Simulation summary

Task: estimate the LDA result for Sn4S7Te (P3m1) (on the lattice of W4S7Te) (remark: doubtful: the cells may differ in a second way, such as a distortion that only some of them made, so their differences needn't come from the stated change).
Answer: density of states N(E) averaged over approximately EF ± 0.4 eV 0.428 states/eV per atom

Q: What does HISS+SOC give for Co1 Mn1 Ti4 (#65)?
A: The density of states N(E) averaged over approximately EF ± 0.2 eV is 0.677 states/eV per atom.

Q: What does HSE06 give for Ni1 Si3 Zr2 (#194)?
A: The theoretical Eg is 0.00 eV.

Q: What does HSE06 give for Hg3Zn3S2Se4 (Cm)?
A: The theoretical Eg is 1.11 eV.

Q: What does rMS-RPBEl give for L12 TmIn3?
A: The ΔEf is -0.43 eV atom⁻¹.

Q: What does BEEF-vdW give for ordered Hg0.375Mg0.625S0.875Se0.125 (#156)?
A: The hole conductivity effective mass (directional harmonic mean) is 0.402 mₑ.

Q: What does MACE-MPA-0 (machine-learned potential) give for CaLaCu2Pb2 (P-3m1)?
A: The average volume per atom is 24.6 Å³/atom.

Q: What does GLLB-SC give for niobia (#55) (remark: doubtful)?
A: The hole conductivity effective mass (directional harmonic mean) is 4.947 mₑ.

Q: What does HSE06 give for Y4Pt3Ga (Pmm2) (+1% biaxial strain in the (001) plane)?
A: The theoretical Eg is 0.00 eV.

Q: What does OFR2 give for Al1 Pd1 Zn2 (#194)?
A: The density of states N(E) averaged over approximately EF ± 0.2 eV is 0.227 states/eV per atom.

Q: What does PBEsol give for Ca1 Ni1 O2 (#123) (under an applied pressure of 4 GPa)?
A: The density of states N(E) averaged over approximately EF ± 0.2 eV is 0.587 states/eV per atom.

Q: What does LDA+SOC give for ordered Zr0.75Ti0.25Bi (#156) (remark: doubtful: it includes the strain energy of another functional's geometry)?
A: The ΔEf is -0.26 eV atom⁻¹.